Computed values

r2SCAN predicts that Cu2AuGe (Pmma, #51) has a calculated density of 10.46 g/cc and a formation energy ΔE_cp relative to the most competing phases of 31 meV per atom.

r2SCAN predicts that YMgScZrO6 (R3) has a bulk modulus B_0 of 162 GPa.

r²SCAN+U predicts that Cu3WO6 (Pa-3) has a formation energy per atom of -1.4 eV atom⁻¹.

r2SCAN predicts that the (01-18) surface of CuOsO3 (R-3c) has a WF of 5.0 eV.

PBEsol+DMFT at 600 K with a fixed double counting, paramagnetic predicts that MoMn2B4 (Immm, #71) (double counting: fixed, kelvin: 600) has an E_g (DMFT, paramagnetic) of 0.0 eV, a local magnetic moment at long times in dynamical mean-field theory of 1.50 μB and a DMFT local moment μ_loc (instantaneous) of 2.37 μB.

r²SCAN+U gives Fe3ScO6 (C2/c, #15) a computed E_gap of 2.2 eV.

r2SCAN predicts that Y4Co3Ni (Cc) has a V/N of 21 Å³ per atom.

r2SCAN gives a (110) slab of Nb3Al (P4/mmm, #123) a WF of 4.8 eV.

r2SCAN gives FeCoAl2 (P2/m, #10) a net magnetization of 0.0 Bohr magnetons per atom.

r2SCAN predicts that Sc4B3Bi (P3m1, #156) has a formation energy per atom of -0.4 eV atom⁻¹.

r2SCAN gives AcMnN2 (Cmce, #64) a net magnetization of 0.0 Bohr magnetons per atom.

r2SCAN gives Ga2B3 (P-3m1) a calculated density of 4.20 g/cc, a formation energy ΔE_cp relative to the most competing phases of 218 meV per atom, a cohesive energy E_c of 4.63 eV atom⁻¹ and a density of states at the Fermi level of 0.15 per eV per atom.